At the PBEsol level, randomly distributed Ge_Ta substitutional defects in cubic Ta (tantalum) [Im-3m, no. 229] (6.0 per 100 lattice sites) shows a typical distance from Ge to the nearest Ge of 3.75 Å, a typical distance from Ge to the nearest Ta of 2.77 Å and a typical distance from Ta to the nearest Ta of 2.80 Å.